Calculated properties

Q: What does PBEsol+DMFT give for tetragonal Ti$_3$Cu$_4$ [I4/mmm] (-2% biaxial strain in the (001) plane)?
A: The max. long-lived d moment (PM state) is 0.384 μB, the largest instantaneous d-shell magnetic moment is 1.701 μB and the QP mass enhancement is 1.321.

Task: estimate the DFT-r2SCAN result for trigonal Zn$_6$SSe$_4$Te [P3m1] (remark: without LO-TO splitting).
Answer: ω$_{max}$(Γ) 317 1/cm